{"formula": "Pd_5 cluster on bare TaN(100) with a distorted cubic structure of the substrate", "case": "most stable flat-lying geometry", "xc": "GGA-PBEsol", "remark": "a soft, vacancy-free slab, unlike the real crystal", "minimum intra-cluster Pd-Pd bond length [angstrom]": 2.62, "nearest-neighbour distance to surface Ta [angstrom]": 2.49, "Σq_Bader over the cluster atoms [e]": -1.91, "sum of the Hirshfeld spin moments of the cluster atoms [Bohr magnetons]": 0.0, "energy to detach the cluster from the support with its shape held frozen (positive if bound) [eV]": 11.13}
{"formula": "Ag(111)-supported Pd5 cluster", "case": "most stable flat-lying geometry", "xc": "r2SCAN+rVV10", "minimum intra-cluster Pd-Pd bond length [angstrom]": 2.68, "nearest-neighbour distance to surface Ag [angstrom]": 2.67, "Σq_Bader over the cluster atoms [e]": -0.62, "sum of the Hirshfeld spin moments of the cluster atoms [Bohr magnetons]": 0.0, "energy to detach the cluster from the support with its shape held frozen (positive if bound) [eV]": 9.90}